DFT results

We ran r2SCAN on Pd6Hg2Sb [Cmmm] and found that its density is 12.29 g/cm³, its energy above competing phases is 12 meV/atom, its cohesive energy is 3.42 eV/atom and its states at Fermi level is 0.26 per eV per atom.
We ran r2SCAN on PaAg3O4 [C2/m] and found that its density is 8.59 g/cm³, its energy above competing phases is 114 meV/atom and its cohesive energy is 4.95 eV/atom.
When Mn2Cu3Sr3O4Se3 [Pm] is calculated with r2SCAN, the density is 5.80 g/cm³, the energy above competing phases is 99 meV/atom, the cohesive energy is 4.55 eV/atom and the states at Fermi level is 0.20 per eV per atom.
When Ir2CsO6 [Fd-3m] is calculated with r2SCAN, the density is 7.85 g/cm³, the energy above competing phases is -51 meV/atom, the cohesive energy is 4.59 eV/atom and the states at Fermi level is 0.61 per eV per atom.
We ran r2SCAN0 on Al7AgF24 [P-1] and found that its density is 3.62 g/cm³ and its energy above competing phases is 27 meV/atom.
We ran r2SCAN on NiTi [Pnma] and found that its density is 6.57 g/cm³, its energy above competing phases is -27 meV/atom, its cohesive energy is 5.06 eV/atom and its states at Fermi level is 0.69 per eV per atom. In experiments on NiTi (austenite, Pm-3m), the density is 6.45 g/cm³.
When ZnRuNi6 [Fm-3m] is calculated with r2SCAN, the density is 9.52 g/cm³, the energy above competing phases is 43 meV/atom, the cohesive energy is 4.48 eV/atom and the states at Fermi level is 0.78 per eV per atom.
When LiWN2 [P63/mmc] is calculated with r2SCAN, the density is 9.46 g/cm³, the energy above competing phases is 108 meV/atom, the cohesive energy is 5.47 eV/atom and the states at Fermi level is 0.44 per eV per atom.
We ran r2SCAN on AlNbB4 [P6/mmm] and found that its density is 5.09 g/cm³, its energy above competing phases is 25 meV/atom and its states at Fermi level is 0.12 per eV per atom.
When Ir2Ti4N3 [R-3m] is calculated with r2SCAN, the density is 9.86 g/cm³, the cohesive energy is 6.66 eV/atom and the states at Fermi level is 0.389 per eV per atom.
We ran r2SCAN+rVV10 on PdSiSe [Pca21] and found that its density is 6.69 g/cm³, its energy above competing phases is 119 meV/atom and its cohesive energy is 4.47 eV/atom.
When Sc2NH2 [R-3m] is calculated with vdW-DF-cx, the density is 3.04 g/cm³, the energy above competing phases is 173 meV/atom and the states at Fermi level is 0.32 per eV per atom.
When Ta3Sc6C8Br [P-3m1] is calculated with r2SCAN, the density is 7.08 g/cm³, the energy above competing phases is 37 meV/atom, the cohesive energy is 7.00 eV/atom and the states at Fermi level is 0.09 per eV per atom.
When Zr2HfO6 [P42/nmc] is calculated with r2SCAN, the density is 7.51 g/cm³, the energy above competing phases is 34 meV/atom and the cohesive energy is 7.59 eV/atom.
We ran r2SCAN+rVV10 on RbTaI2Br4 [Ama2] and found that its density is 4.53 g/cm³, its energy above competing phases is 33 meV/atom and its cohesive energy is 3.36 eV/atom.
We ran r2SCAN on Sn5Al8N8 [P3m1] and found that its density is 5.11 g/cm³, its energy above competing phases is 75 meV/atom, its cohesive energy is 5.14 eV/atom and its states at Fermi level is 0.11 per eV per atom.